W2V3 (Fmmm)
functional: r2SCAN-L
volume: 14.5 Å³ per atom

ordered ZnSi$_{0.75}$Ge$_{0.25}$N$_2$ (P1, #1)
functional: r2SCAN+SOC
theoretical smallest direct gap: 3.628 eV

Sb$_4$Se$_3$ (R-3m, #166), +2% uniaxial strain along [1-100], other dimensions held
functional: HSE06+D3(BJ)
energy relative to the unstrained cell: 3.454 meV/atom
uniaxial stress, positive in tension: 2.044 GPa

Sr2ScAuO6 (Fm-3m)
functional: DFT-HSE06
theoretical smallest direct gap: 3.382 eV
shear modulus (Hill average): 91.83 GPa
Young's modulus (Hill average): 231.4 GPa
elastic constant C11: 315.4 GPa
elastic constant C12: 83.36 GPa
elastic constant C44: 78.49 GPa